We ran LAK on r2SCAN geometries on a Zn atom (bonded to 4 O; 3.51 Å from the defect) at interstitial H (charge -1; as H on metal; nearest metals Ga at 1.6 Å, Zn at 2.3 Å, Zn at 2.5 Å, In at 3.1 Å and Ga at 3.1 Å) in amorphous InGaZnO4 (cooled at 270 K/ps) (remark: such values missed their lab check; a learned potential made the glass; usually not the lowest form at this charge) and found that its ⁶⁷Zn quadrupolar coupling constant C_Q is 19.6 MHz.